First-principles data

Q: What does r²SCAN give for Co2 Ge3 S4 Se4 (I-4)?
A: The calculated E_gap is 0.88 eV.

Q: What does r²SCAN give for Li1 O6 Sc1 Ti2 (Pmc2₁)?
A: The modulus of elasticity in shear is 90.7 GPa and the Young modulus is 233 GPa.

Q: What does r²SCAN give for Pt1 Si3 Y2 (Fmmm)?
A: The average volume per atom is 19.5 Å³/atom.

Q: What does HSE06 give for K1 La1 O6 Tc2 (Pmma)?
A: The bandgap calculated with the HSE06 hybrid functional is 2.75 eV.